Simulation summary

Ba(C2H4O7P2)(H2O)6²⁻ ion in water solution, distorted capped square antiprismatic, singlet, ligand bound by 3 phosphoryl O, protonated at alcohol O; ligand, in any protonation state: 1-hydroxyethane-1,1-diphosphonate | ωB97M-V/SMD//B3LYP-D4 with no outer waters | highest Wiberg bond order from Ba to the ligand's phosphoryl O: 0.06 | lowest Ba–O(H2O) WBI: 0.03 | largest Ba–water Wiberg bond order: 0.04